gaseous PdO2⁻, doublet, anion of: palladium dioxide / PBE0-D3(BJ)//ωB97X-D3(BJ) (remark: a ground state's spin is unsure) / electronic energy of the quartet relative to the doublet -0.05 eV
gaseous HfCpMe⁻, doublet, anion of: (cyclopentadienyl)(methyl)hafnium / r2SCAN-D4//ωB97X-D3(BJ) / electronic energy of the quartet relative to the doublet 0.23 eV
gaseous NiCl(NH2)⁺, doublet, cation of: amidochloronickel / PBE0-D3(BJ)//ωB97X-D3(BJ) (remark: a ground state's spin is unsure) / electronic energy of the quartet relative to the doublet -0.02 eV
gaseous Mo(O)HCl⁻, doublet, anion of: chlorohydridooxomolybdenum / B2GP-PLYP-D3(BJ)//ωB97X-D3(BJ) / electronic energy of the quartet relative to the doublet 0.28 eV
gaseous NiCl2(OMe2)⁺, doublet, cation of: dichloro(dimethyl ether)nickel / PBE0-D3(BJ)//ωB97X-D3(BJ) (remark: a ground state's spin is unsure) / electronic energy of the quartet relative to the doublet -0.10 eV
gaseous Pt(OH)2⁺, doublet, cation of: dihydroxoplatinum / r2SCAN-D4//ωB97X-D3(BJ) (remark: a ground state's spin is unsure) / electronic energy of the quartet relative to the doublet 0.22 eV
gaseous RuH4⁺, doublet, rearranged, cation of: ruthenium tetrahydride / r2SCAN-D4//ωB97X-D3(BJ) / electronic energy of the quartet relative to the doublet 0.25 eV
gaseous Ru(CNMe)⁻, doublet, anion of: (methyl isocyanide)ruthenium / ωB97M-V//ωB97X-D3(BJ) / electronic energy of the quartet relative to the doublet 0.55 eV
gaseous TaF(NH2), name: amidofluorotantalum / r2SCAN-D4//ωB97X-D3(BJ) (remark: a ground state's spin is unsure) / electronic energy of the quartet relative to the doublet -0.01 eV
gaseous IrFCl2⁻, doublet, anion of: dichlorofluoroiridium / B2GP-PLYP-D3(BJ)//ωB97X-D3(BJ) / electronic energy of the quartet relative to the doublet 0.18 eV
gaseous WOBr2⁻, doublet, anion of: dibromooxotungsten / PBE0-D3(BJ)//ωB97X-D3(BJ) / electronic energy of the quartet relative to the doublet 0.33 eV
gaseous NiS⁻, doublet, anion of: nickel monosulfide / r2SCAN-D4//ωB97X-D3(BJ) (remark: a ground state's spin is unsure; an electronic state is unsure) / electronic energy of the quartet relative to the doublet -0.01 eV